DFT results

Formula  Theory  Remark  Activation energy from the adsorbed reactant [eV]  Apparent activation energy relative to the gas-phase reactant [eV]
elementary step SiF<sub>2</sub>* + * → SiF* + F* on Mo(111)  r2SCAN+rVV10//rev-vdW-DF2  the same calculation in rev-vdW-DF2 missed its lab check  0.31  -3.33